DFT results

CaAuGa<sub>3</sub> (No. 107)
functional: r²SCAN
V/N: 19.8 Å^3/atom

MgHfAu<sub>2</sub> (No. 123)
functional: r²SCAN
ρλ product along the least favorable axis: 12.1 ×10⁻¹⁶ Ω m²
degree of transport spin polarisation: -2 %

Y3Ti3O8Se2 (P21/m)
functional: r2SCAN+U
Y 4d orbital occupancy per atom: 1.2
centre of gravity of the occupied Y 4d states with respect to the top of the valence band: -4.02 eV
Ti 3d orbital occupancy per atom: 2.0
centre of gravity of the occupied Ti 3d states with respect to the top of the valence band: -4.97 eV
O 2p orbital occupancy per atom: 4.9
centre of gravity of the occupied O 2p states with respect to the top of the valence band: -4.80 eV

Ca<sub>4</sub>Zn<sub>3</sub> (No. 166)
functional: r²SCAN
ρλ product along the least favorable axis: 29.1 ×10⁻¹⁶ Ω m²

Zr6Fe2Zn (Immm)
functional: r²SCAN
Zr 4d orbital occupancy per atom: 3.1
normalized first moment of the occupied Zr 4d projected density of states about E<sub>F</sub>: -1.73 eV
Fe 3d orbital occupancy per atom: 6.9
normalized first moment of the occupied Fe 3d projected density of states about E<sub>F</sub>: -2.07 eV
Zn 3d orbital occupancy per atom: 9.9
normalized first moment of the occupied Zn 3d projected density of states about E<sub>F</sub>: -7.10 eV

Cs<sub>4</sub>CaCd<sub>3</sub>Cl<sub>12</sub> (No. 229)
functional: r2SCAN with spin–orbit coupling
spin-splitting energy ΔE (VB): 0.00 meV
valence-band spin-splitting coefficient α: 0.00 eV Å
energy separation of the spin-split conduction bands: 0.00 meV
conduction band spin splitting parameter α<sub>c</sub>: 0.00 eV Å

Tl<sub>2</sub>HfTe<sub>3</sub>O<sub>12</sub> (No. 166)
functional: r²SCAN
n-type DOS effective mass: 0.52 m0
effective density of states at the conduction band edge at 300 K: 9.3e+18 cm⁻³
energy difference between the first and second conduction bands: 2.61 eV
m<sub>h</sub>: 3.2 m0
m<sub>h</sub>* (DOS): 10 m0
N<sub>V</sub> (300 K): 8.1e+20 cm⁻³

BaNiGa<sub>6</sub> (No. 123)
functional: r²SCAN
reflectance at 450 nm: 57 %
reflectance at 550 nm: 50 %
reflectance at 633 nm: 53 %
reflectance at 650 nm: 53 %

Sr<sub>3</sub>AgAu<sub>2</sub> (No. 65)
functional: r²SCAN
density of states at the Fermi energy: 0.73 per eV per atom

Zn<sub>4</sub>OF<sub>6</sub> (No. 137)
functional: r²SCAN
ρ: 5.45 g/cc

RhPt<sub>12</sub>Sn<sub>3</sub> (No. 123)
functional: r²SCAN
saturation magnetisation μ_0M_s: 0.15 T
P(E<sub>F</sub>): -19 %

CuAlTeS (No. 9)
functional: r²SCAN
centre of gravity of the occupied Te 5p states with respect to the top of the valence band: -3.09 eV
S 3p orbital occupancy per atom: 4.8
centre of gravity of the occupied S 3p states with respect to the top of the valence band: -4.57 eV

Y<sub>4</sub>IrPd<sub>3</sub> (No. 123)
functional: r²SCAN
G: 35.1 GPa
Young's modulus E: 94.8 GPa
Poisson's ratio: 0.35
ρ: 8.56 g/cc
bulk modulus of elasticity: 105 GPa
elastic anisotropy (universal index): 0.07

W9C4 (R32)
functional: r²SCAN
W 5d partial density of states at the Fermi level per eV per W atom: 0.51
C 2p partial density of states at the Fermi level per eV per C atom: 0.060

Mn<sub>2</sub>(BO<sub>3</sub>)F (No. 62)
functional: r2SCAN+U shifted to the HSE06 gap
refractive index in the long-wavelength limit: 1.72
ion-clamped dielectric constant: 2.96
589 nm refractive index: 1.74
birefringence Δn at long wavelengths: 0.041
birefringence at 589 nm: 0.043
Abbe number: 49

Cs(NH<sub>3</sub>)<sub>2</sub>Te (No. 15)
functional: r2SCAN+rVV10
V/N: 14.8 Å^3/atom

AgVWO6 (P-31c)
functional: r²SCAN
electron effective mass m*: 2.40 m0

FeCo<sub>14</sub>Ge (No. 123)
functional: r²SCAN
V/N: 11.1 Å^3/atom

Ti<sub>6</sub>IrZn<sub>5</sub> (No. 65)
functional: r²SCAN
real dielectric function ε<sub>1</sub>(633 nm): -2.1
Im(ε) at 633 nm: 24

BiPtF<sub>7</sub> (No. 14)
functional: r²SCAN
elastic tensor component C<sub>44</sub>: 43.0 GPa
elastic tensor component C<sub>55</sub>: 40.6 GPa
elastic tensor component C<sub>66</sub>: 27.8 GPa
elastic tensor component C<sub>15</sub>: 18.6 GPa
elastic tensor component C<sub>25</sub>: -13.4 GPa
elastic tensor component C<sub>35</sub>: -1.6 GPa

La<sub>3</sub>Y<sub>3</sub>Al<sub>22</sub> (No. 8)
functional: r²SCAN
G: 47.4 GPa
Young's modulus E: 118 GPa
Poisson's ratio: 0.25
ρ: 3.76 g/cc
bulk modulus of elasticity: 77.4 GPa
elastic anisotropy (universal index): 0.34

LaRu2B2 (Fddd)
functional: r²SCAN
B 2p orbital occupancy per atom: 2.3
normalized first moment of the occupied B 2p projected density of states about E<sub>F</sub>: -3.12 eV

PdVF<sub>6</sub> (No. 2)
functional: r2SCAN+U
vanadium electric field gradient (V<sub>zz</sub>): 9.68 ×10²¹ V/m²
vanadium electric field gradient (EFG) asymmetry parameter: 0.64
modulus of the vanadium nuclear quadrupole coupling e²Qq/h: 12.2 MHz
highest nuclear quadrupole resonance frequency of vanadium: 2.49 MHz

Sc<sub>6</sub>Cu<sub>5</sub>Au (No. 65)
functional: r²SCAN
ε″ (interband, 0.5 eV): 86
ε″ (interband, 0.75 eV): 33
ε″ (interband, 1 eV): 13
ε″ (interband, 1.25 eV): 8.0
ε″ (interband, 1.5 eV): 6.9
ε″ (interband, 2 eV): 6.6